DFT results

Within ωB97X-D3(BJ), the gas-phase ligand exchange Co(tmeda)Cl2 + SiH2Cl2 → CoH(tmeda)Cl + SiHCl3 (tmeda: tetramethylethylenediamine) is found to have a distance between the Co and Cl atoms of the reacting bond in the first reactant of 2.21 Å, a Mayer bond order of the reacting Co-Cl bond in the first reactant of 0.85, a net charge on the Co atom in reactant 1 by Hirshfeld partitioning of 0.26 e, a d(Si–H) of the reacting bond in the second reactant of 1.47 Å, a Mayer bond index for the Si-H bond that reacts in the second reactant of 0.94 and a Hirshfeld (stockholder) charge of silicon in the second reactant of 0.35 e.

Within ωB97X-D3(BJ), the reactant complex of the gas-phase insertion CoCl2 + SiCl2 → Co(SiCl3)Cl (quartet) is found to have a scissile Co–Cl bond distance of 2.39 Å, a Mayer bond order for the cobalt–chlorine bond that undergoes cleavage in the reaction of 0.45, a cobalt–silicon distance for the bond that the reaction forms of 2.85 Å, a Mayer bond index of the Co-Si bond that the reaction creates of 0.10, a silicon–chlorine distance for the bond that the reaction forms of 2.24 Å and a Mayer bond index of the Si-Cl bond that the reaction creates of 0.81.